Calculated properties

ordered InP0.75Sb0.25 (Amm2, No. 38) (ε_biax = +0.75% in the (100) plane) was studied in r2SCAN, where its energy relative to the unstrained cell equals 1.034 meV/atom and its mean in-plane stress, positive in tension equals 0.831 GPa. palladium ditelluride (PdTe2) (P-3m1, No. 164) (ε_[11-20] = -1%, uniaxial) was studied in SevenNet-l3i5 (machine-learned potential), where its energy relative to the unstrained cell equals 0.337 meV/atom and its uniaxial stress, positive in tension equals -0.422 GPa. Within rev-vdW-DF2, 3R-WS2 (R3m) (+1.5% shear strain between [1-100] and [11-20]) is found to have an energy relative to the unstrained cell of 1.193 meV/atom and a shear stress of 1.414 GPa. chalcopyrite copper gallium diselenide (ε_biax = +1% in the (100) plane) was studied in r²SCAN+D4, where its energy relative to the unstrained cell equals 1.170 meV/atom and its mean in-plane stress, positive in tension equals 0.864 GPa. FrBiBr6 (R-3) (+2.25% biaxial strain in the (11-20) plane, other dimensions held) was studied in PET-MAD-S 1.6 (machine-learned potential), where its energy relative to the unstrained cell equals 2.780 meV/atom and its mean in-plane stress, positive in tension equals 0.676 GPa. Within PBEsol, In3NaP2Te2 (P-4m2, No. 115) (ε_biax = -1% in the (001) plane) is found to have an energy relative to the unstrained cell of 1.154 meV/atom and a mean in-plane stress, positive in tension of -0.605 GPa. As2In3N (P3m1, No. 156) (ε_[0001] = -1.5%, uniaxial) was studied in SevenNet-0 (machine-learned potential), where its energy relative to the unstrained cell equals 1.168 meV/atom and its uniaxial stress, positive in tension equals -1.046 GPa. Within GFN1-xTB (tight binding), As2In5NP2 (R3m, No. 160) (ε_biax = -0.8% in the (0001) plane) is found to have an energy relative to the unstrained cell of 1.060 meV/atom and a mean in-plane stress, positive in tension of -0.825 GPa. Within r2SCAN, AgO3Se (P21/m, No. 11) (ε_biax = +4.5% in the (001) plane) is found to have an energy relative to the unstrained cell of 18.60 meV/atom and a mean in-plane stress, positive in tension of 4.863 GPa. Within LDA, LiPtScSn (F-43m, No. 216) (+3% biaxial (001) strain at constant perpendicular cell length) is found to have an energy relative to the unstrained cell of 22.98 meV/atom and a mean in-plane stress, positive in tension of 7.096 GPa. Within r2SCAN, AgCs3K2Sb2 (R-3m, No. 166) (-4.5% biaxial (0001) strain at constant perpendicular cell length) is found to have an energy relative to the unstrained cell of 24.66 meV/atom and a mean in-plane stress, positive in tension of -2.349 GPa. Within PBEsol, α-V2O5 (Pmmn) (-3% biaxial strain in the (100) plane) is found to have an energy relative to the unstrained cell of 8.516 meV/atom and a mean in-plane stress, positive in tension of -3.830 GPa. orthorhombic iron diselenide (+3% biaxial (010) strain at constant perpendicular cell length) was studied in r2SCAN, where its energy relative to the unstrained cell equals 27.33 meV/atom and its mean in-plane stress, positive in tension equals 8.358 GPa. Within r²SCAN+SOC, GeMgS4Zn (I-4, No. 82) (ε_[110] = +1.2%, uniaxial) is found to have an energy relative to the unstrained cell of 0.646 meV/atom and a uniaxial stress, positive in tension of 0.786 GPa. ordered Mg0.25Cd0.25Zn0.5Se0.5S0.5 (C2, No. 5) (ε_biax = -0.75% in the (001) plane) was studied in MACE-MPA-0 (machine-learned potential), where its energy relative to the unstrained cell equals 0.629 meV/atom and its mean in-plane stress, positive in tension equals -0.560 GPa. Within PBEsol, BeCN2 (I-4m2) (+4.5% biaxial strain in the (001) plane) is found to have an energy relative to the unstrained cell of 18.82 meV/atom and a mean in-plane stress, positive in tension of 7.012 GPa. InGaZnO4 (R3m) (+2% uniaxial strain along [0001], other dimensions held) was studied in PBEsol, where its energy relative to the unstrained cell equals 3.653 meV/atom and its uniaxial stress, positive in tension equals 4.943 GPa. Within AM05, Al2GaIn3N6 (P3m1, No. 156) (ε_biax = +1.2% in the (0001) plane) is found to have an energy relative to the unstrained cell of 3.358 meV/atom and a mean in-plane stress, positive in tension of 3.522 GPa. Within SevenNet-0 (machine-learned potential), Si2Sn (P3m1, No. 156) (ε_biax = +2.4% in the (0001) plane) is found to have an energy relative to the unstrained cell of 8.713 meV/atom and a mean in-plane stress, positive in tension of 2.241 GPa. MoN4Zn3 (Pmn21, No. 31) (ε_biax = -1% in the (001) plane) was studied in r2SCAN, where its energy relative to the unstrained cell equals 2.231 meV/atom and its mean in-plane stress, positive in tension equals -2.985 GPa. Within r2SCAN, GaPt2SbZr2 (I-42d, No. 122) (ε_[110] = +0.8%, uniaxial) is found to have an energy relative to the unstrained cell of 0.729 meV/atom and a uniaxial stress, positive in tension of 1.410 GPa. FNa3Te (Pm-3m, No. 221) (ε_[111] = +2.4%, uniaxial) was studied in PBEsol, where its energy relative to the unstrained cell equals 1.828 meV/atom and its uniaxial stress, positive in tension equals 1.190 GPa. Within MACE-MPA-0 (machine-learned potential), OSZn2 (I-42d, No. 122) (-3.6% biaxial (100) strain at constant perpendicular cell length) is found to have an energy relative to the unstrained cell of 25.69 meV/atom and a mean in-plane stress, positive in tension of -7.835 GPa. magnesium orthosilicate (Mg2SiO4) (P-3m1, No. 164) (ε_[11-20] = +3.6%, uniaxial) was studied in vdW-DF2, where its energy relative to the unstrained cell equals 4.607 meV/atom and its uniaxial stress, positive in tension equals 3.740 GPa.